Calculated properties

## Li5NBr2 (Immm)
PBEsol+D3(BJ) results
effective mass of electrons: 0.34 m_0

## Rb2PbBr2I2 (I4/mmm)
HSE06 hybrid DFT results
effective mass of electrons: 0.26 m_0

## PbMgSeTe (Pmn21)
DFT-LDA results
effective mass of electrons: 0.25 m_0

## Ruddlesden–Popper K2SrTa2O7
DFT (PBEsol) results
effective mass of electrons: 0.43 m_0

## ordered AgCl0.5I0.25Br0.25 (I-4)
HSE06 hybrid DFT results
effective mass of electrons: 0.29 m_0

## In2AlBN4 (Pm)
r2SCAN meta-GGA results
effective mass of electrons: 0.21 m_0

## KAlSiO4 (I-4), (001) biaxial strain, ε = -1%
optB88-vdW results
effective mass of electrons: 0.50 m_0

## Na2GaH5 (P4/mmm), on the lattice of Na2AlH5
N12 results
effective mass of electrons: 0.39 m_0

## MgBi2O4 (C2/m)
DFT-LDA results
effective mass of electrons: 0.68 m_0

## B7As3Sb4 (R3), (0001) biaxial strain, ε = -2.4%
mTASK results
effective mass of electrons: 0.31 m_0

## C4H7BrClNS2 (Cc)
DFT (PBEsol) results
remark: doubtful
effective mass of electrons: 4.45 m_0

## C4H10Se (P1), +1% biaxial strain in the (010) plane
r2SCAN+D3(BJ) results
remark: doubtful
effective mass of electrons: 1.08 m_0

## W2MoSe6 (P-6m2), (0001) biaxial strain, ε = +0.75%
rev-vdW-DF2 results
effective mass of electrons: 0.60 m_0

## CsZnP (P-6m2), uniaxial strain ε = -1.6% along [1-100]
r2SCAN meta-GGA results
remark: doubtful
effective mass of electrons: 0.58 m_0

## Pb3Nb2O8 (R-3m)
SG4 results
effective mass of electrons: 1.45 m_0

## H3PSe4 (Cm)
r2SCAN+D3(BJ) results
remark: doubtful
effective mass of electrons: 1.18 m_0

## ordered CoSbSe0.25S0.75 (R3)
HSE06 hybrid DFT results
effective mass of electrons: 2.51 m_0

## GeC (P3m1)
r2SCAN+D3(BJ) results
effective mass of electrons: 0.45 m_0

## C3Br3N3 (C2/c)
HSE06+D3(BJ) results
remark: doubtful
effective mass of electrons: 1.77 m_0

## ScAgO2 (P63/mmc), at the lattice parameters of LuAgO2
r2SCAN meta-GGA results
effective mass of electrons: 0.59 m_0

## CuCNS (P63mc), -2.4% uniaxial strain along [1-100]
DFT (PBEsol) results
effective mass of electrons: 0.76 m_0

## KTaO3 (Pnma), pressure: 3 GPa
SG4 results
effective mass of electrons: 0.95 m_0
measured: KTaO3 (Pm-3m): electron mass 0.5 m_e (density-of-states, degenerate n-type, Schottky barrier tunnelling)

## InAl4N4As (I-4)
HSE06 hybrid DFT results
effective mass of electrons: 0.24 m_0

## Sr2AgO2I (R-3m)
SCAN results
remark: doubtful
effective mass of electrons: 0.60 m_0